r2SCAN on HSE06 geometries run on 4H-carborundum, boron–magnesium complex (B_Si–Mg_Si), 4H polytype, charge 0, spin 3/2, on the quasi-cubic site of Si and the quasi-cubic site of Si, about C1 symmetry, nucleus: C with 3 Si at 1.85 to 1.87 Å and 1 Mg at 2.12 Å, 3.52 Å from the atom with the most spin, mean of 2 alike (remark: the ground state is unsure; in a test radical the isotropic part was over 25% off the all-electron value) finished: isotropic HFCC for ¹³C = 20.1 MHz, ¹³C anisotropic hyperfine parameter b (A∥ = a + 2b) = 12.7 MHz
HSE06 run on C (Fd-3m), Al on C's site next to a vacancy of C, charge -2, spin 1/2, about C2h symmetry, nucleus: C with 4 C at 1.54 to 1.55 Å, 2.47 Å from the atom with the most spin, mean of 4 alike finished: isotropic HFCC for ¹³C = 8.05 MHz, ¹³C anisotropic hyperfine parameter b (A∥ = a + 2b) = 1.54 MHz, spin density integrated over the atom's Voronoi cell = 0.011 electrons, spin-up minus spin-down s occupation in the atom's PAW sphere = 0.001 electrons, p-projected spin magnetization within the atom's PAW sphere = 0.007 electrons